DFT results

HfCl4 adsorbed on a full inhibitor layer of aniline (bound by aniline → C6H6N* + ½ H2; 3.3 per nm²), less one molecule per cell, on bare Ru(10-10) (0.92 nm² cell) was studied in optB88-vdW//r2SCAN+rVV10 (remark: not checked against measurements; its electronic state is in doubt; r2SCAN+rVV10's magnetism here may be an artefact), where its molecular adsorption energy (negative if bound) equals -1.60 eV. Within rev-vdW-DF2//r2SCAN+rVV10, tricarbonyl(trimethylenemethane)ruthenium adsorbed on a full inhibitor layer of butyltrihydroxysilane (bound by Si(nBu)(OH)3 → SiC4H11O3* + ½ H2; 5.4 per nm²) on bare (111) face of copper (1.48 nm² cell) (remark: not checked against measurements; the reference layer relaxed to a lower form) is found to have a molecular adsorption energy (negative if bound) of -0.22 eV. Within optB88-vdW//r2SCAN+rVV10, bis(acetylacetonato)dioxomolybdenum adsorbed on a full inhibitor layer of bis(dimethylamino)dimethylsilane (bound by SiMe2(NMe2)2 → SiC4H12N* + C2H6N*; 1.3 per nm²), less one molecule per cell, on bare (110) face of tungsten (1.48 nm² cell) (remark: not checked against measurements) is found to have a molecular adsorption energy (negative if bound) of -5.30 eV. Within optB88-vdW//r2SCAN+rVV10, H2O adsorbed on a full inhibitor layer of (dimethylamino)dimethyl(octyl)silane (bound by SiMe2(nOct)(NMe2) + H* → SiC10H23* + C2H7N; 2.8 per nm²) on a-SiO2 with an OH site density of 4.1 sites/nm² (1.45 nm² cell) (remark: r2SCAN+rVV10 missed its lab check on layers' densities and losses; one patch of a glass that a learned potential made; the reference surface relaxed to a lower form; the slab has a lower form) is found to have a molecular adsorption energy (negative if bound) of -0.41 eV.